DFT results

* gaseous N2F4, name: tetrafluorohydrazine: ωB97M-V//ωB97X-D3(BJ) N 2p AO contribution to the ionized MO (vertical ionization) 50 %, F 2p AO contribution to the ionized MO (vertical ionization) 40 %, N 2s AO contribution to the ionized MO (vertical ionization) 7 %, hole-orbital RMS radius (vertical ionisation) 1.5 Å
* wurtzite AlN with 16.7% Sc on the cation sublattice, (0001) film at -2% biaxial strain, one quasi-random Al40Sc8N48 cell, single domain: LDA (remark: not checked against measurements) clamped-film piezoelectric coefficient d33,f along the film normal 4.84 pm/V
* SiHF3 on the Ru/Si-terminated CsCl-type RuSi(110) surface: r²SCAN+rVV10//rev-vdW-DF2 (remark: the same calculation in rev-vdW-DF2 missed its lab check on binding energies; a pose with a barely broken bond is lower; some starts fell apart, so it may be short-lived) ΔG_ads (harmonic approximation, 200 °C, 10 Pa) 0.83 eV, ΔG_ads (harmonic approximation, 300 °C, 10 Pa) 1.05 eV, ΔG_ads (harmonic approximation, 400 °C, 10 Pa) 1.26 eV
* dissociative attachment process e + AlCl2(NH2) → Cl⁻ + AlCl(NH2) in the gas phase: B2GP-PLYP-D3(BJ)//ωB97X-D3(BJ) (remark: not checked against measurements) thermochemical onset at 0 K 1.53 eV
* *CH3CHCHC → *CH3CCHC + *H over Ru(10-11): RPBE//rev-vdW-DF2 (remark: not checked against measurements) energy change of the surface reaction, each species adsorbed on its own -0.12 eV
* wurtzite GaN [P63mc], interstitial N next to interstitial N, charge +1, spin 1/2, about C1 symmetry, nucleus: Ga with 4 N at 1.93 to 1.95 Å, 2.85 Å from the atom with the most spin: PBEsol on HSE06 geometries (remark: the isotropic part lacks core polarization) ⁶⁹Ga isotropic hyperfine coupling 110 MHz, axial hyperfine coupling constant b of ⁶⁹Ga (with A∥ = a + 2b) 7.16 MHz
* clean (110) surface of molybdenum, reaction [C2H5O]* + HfCl4 → Cl* + [C2H5O]HfCl3 at a full inhibitor layer of ethanol (bound by EtOH → C2H5O* + ½ H2; 5.9 per nm²), less one molecule per cell,, 1.54 nm² cell: rev-vdW-DF2//r²SCAN+rVV10 (remark: not checked against measurements; the reference layer relaxed to a lower form; the top may be a constrained point on the way into the layer) apparent barrier (transition state vs. separated reactants) 0.48 eV
* amorphous SiO_x (x = 1.75) in a supercell of composition Si40O70, reaction Si-O + H2O → Si-OH + H-O of one molecule with one Si-O bond, at one 1.63 Å bond picked as typical, with the attacked Si bonded to 4 O, and the leaving O to 2 Si at an angle of 139° to the bond: transition-state theory on r²SCAN+rVV10 (remark: not checked against measurements; the glass is a bond-switching model; the highest of 2 saddles; rough, as the saddle's unstable mode wasn't resolved; a higher saddle may lie on the way; no tunnelling or back reaction) base-10 logarithm of the ZPE-inclusive rate prefactor in s⁻¹ at 25 °C 11.5, log10 of the first-order rate constant in s⁻¹ at 400 °C for a molecule adjacent to the bond -4.3, log₁₀ k_eff (effective rate per bond in s⁻¹, equilibrium with 1 bar gas, 400 °C) -6.9, base-10 logarithm of the ZPE-inclusive rate prefactor in s⁻¹ at 400 °C 11.3, log10 of the first-order rate constant in s⁻¹ at 900 °C for a molecule adjacent to the bond 2.3, log₁₀ k_eff (effective rate per bond in s⁻¹, equilibrium with 1 bar gas, 900 °C) -1.8
* antipolar orthorhombic (Pbca) HfO2 with Ba on 3.12% of the cation sites and compensating vacancies on 1.56% of the O sites, clamped to the polar phase's (001) plane at -2% biaxial strain, in its own lowest orientation, one quasi-random Hf31BaO63 cell: LDA (remark: not checked against measurements) pseudocubic short-axis length 4.879 Å, median of the three pseudocubic lattice parameters 5.098 Å, longest pseudocubic lattice parameter 5.206 Å
* (0001) face of beta-Si3N4 carrying 6.0 NH2 sites and 6.0 NH sites per nm², band of the antisymmetric Mo-F stretch of F bonded to Mo (mixed with the wag of NH2 bonded to Si; motion of the slab's own bonds; 5 modes per cell) at the reacting site before the step N-MoF5* + N2H4 → N-MoF4(NHNH2)* + HF (earlier: MoF6 binds at N-H and loses F as HF; one surface proton had also moved), 1.5 nm² cell: PBEsol (remark: such values missed their lab check in r2SCAN+rVV10; less sure, as it couples to atoms that were held) harmonic band position averaged over modes with intensities as weights 546 1/cm
* low-density amorphous structure of InGaZnO4 at 5.53 grams per cubic centimetre, Zn atom (bonded to 3 O; to 4 O without the defect; 2.97 Å from the defect) at an O vacancy holding one H (charge -1; as H on metal; the missing O was bonded to 1 In, 1 Ga and 1 Zn; nearest metals Zn at 1.8 Å, In at 2.4 Å, Ga at 2.8 Å, In at 2.9 Å and Zn at 3.0 Å): LAK on r²SCAN geometries (remark: such values missed their lab check; a learned potential made the glass; metals trap two of the electrons, and in HSE06 such forms are almost never as stable as charge +1; includes a lasting rearrangement of the glass) zinc-67 quadrupolar coupling C_Q -10.6 MHz
* pristine α-Al2O3(0001), Cl atom (bonded to Al of the surface; Cl-surface Al 2.13 Å) of the adsorbed product of the step HfCl3* → HfCl2* + Cl* (earlier: HfCl4 dissociates at its bond to Cl), coverage 0.73 per nm²: r²SCAN+rVV10 (remark: the product may have lower forms) perpendicular height above the outermost heavy atom of the adsorbate-free substrate 2.6 Å